According to r²SCAN, O4SiTi [Cmmm, orthorhombic] has a formation energy per atom of -3.07 eV/atom.
At the GGA-PBE level, Mo2PtW [P4/mmm, tetragonal] shows a formation energy per atom of -0.07 eV/atom.
According to PET-OMat-S (machine-learned potential), Al4CoNi3 [Im-3m, cubic] has a formation energy per atom of -0.63 eV/atom.
At the GGA-PBEsol level, Al2MgSe4 spinel shows a formation energy per atom of -0.96 eV/atom.
According to GGA-PBEsol, AgIn3 [P-6m2, hexagonal] has a formation energy per atom of 0.02 eV/atom.
At the AM05 level, TaMoCS [P3m1] shows a formation energy per atom of -0.43 eV/atom.
According to MACE-MPA-0 (machine-learned potential), Nb2HfCN2 [I4/mmm] has a formation energy per atom of -1.01 eV/atom.
In the lab, AgBiSe2 (P-3m1) shows a formation enthalpy of -94.1 kJ/mol, or -0.244 eV/atom (298 K, EMF). At the GGA-PBEsol level, β-AgBiSe2 shows a formation energy per atom of -0.26 eV/atom.
According to GGA-PBEsol, BLuS3 [R-3c, rhombohedral] has a formation energy per atom of -1.14 eV/atom.
At the LDA level, MoNb [Pm-3m, cubic] shows a formation energy per atom of -0.13 eV/atom.
According to GGA-PBEsol, AlGa2P2Sb [Cm, monoclinic] has a formation energy per atom of -0.31 eV/atom.
In the lab, SSn (Pnma) shows a formation enthalpy of -0.544 eV/atom. At the PET-MAD-S 1.6 (machine-learned potential) level, SSn [P4_2/mmc, tetragonal] shows a formation energy per atom of -0.14 eV/atom.
Measurements on ZnSe (F-43m) find a formation enthalpy of -163.2 kJ/mol, or -0.8457 eV/atom (298 K). At the PW91 level, ZnSe [P63/mmc] shows a formation energy per atom of -0.41 eV/atom.
At the GGA-PBE level, AlCuTi2 [I4/mmm, tetragonal] (remark: doubtful: it includes the strain energy of another functional's geometry) shows a formation energy per atom of -0.23 eV/atom.
At the r²SCAN level, AlP4Sb3 [P-4m2, tetragonal] shows a formation energy per atom of 0.20 eV/atom.
At the LDA level, AlN3ScY [P3m1, trigonal] (remark: doubtful: it includes the strain energy of another functional's geometry) shows a formation energy per atom of -2.08 eV/atom.
According to r²SCAN, As2GeMg [P3m1, trigonal] (remark: doubtful) has a formation energy per atom of -0.23 eV/atom.
At the LDA level, CuIr [P-6m2, hexagonal] shows a formation energy per atom of 0.16 eV/atom.
At the PET-MAD-S 1.6 (machine-learned potential) level, TiWCuAl [F-43m] shows a formation energy per atom of 0.12 eV/atom.
At the PET-MAD-S 1.6 (machine-learned potential) level, CdK4P2 [R-3m, rhombohedral] shows a formation energy per atom of -0.49 eV/atom.
At the GGA-PBEsol level, LiMgPtSn [F-43m, cubic] shows a formation energy per atom of -0.69 eV/atom.
According to GGA-PBE, MoTaW2 [P4/mmm, tetragonal] has a formation energy per atom of -0.07 eV/atom.
According to MACE-MPA-0 (machine-learned potential), C4NbTaTi2 [P4/mmm, tetragonal] has a formation energy per atom of -0.78 eV/atom.
According to r²SCAN, Cu3Au-type CdPt3 has a formation energy per atom of -0.24 eV/atom.
At the PET-OMAD-S (machine-learned potential) level, MoN2V [P-6m2, hexagonal] shows a formation energy per atom of -0.96 eV/atom.
According to r²SCAN, AlC2Nb [P3m1, trigonal] has a formation energy per atom of -0.14 eV/atom.
According to optB88-vdW, Al3B8Hf [P6/mmm, hexagonal] (remark: doubtful: it includes the strain energy of another functional's geometry) has a formation energy per atom of -0.20 eV/atom.
According to r²SCAN, AgCuRhRu [F-43m, cubic] (remark: doubtful) has a formation energy per atom of 0.54 eV/atom.
According to LDA, In2NP [P-4m2, tetragonal] has a formation energy per atom of -0.05 eV/atom.
According to r²SCAN, HfSnC2 [P-4m2] has a formation energy per atom of 0.15 eV/atom.
According to PET-OMat-S (machine-learned potential), famatinite-type In0.25Ga0.75P has a formation energy per atom of -0.36 eV/atom.
According to GGA-PBEsol, OsRu3Si4 [Im-3m, cubic] has a formation energy per atom of -0.64 eV/atom.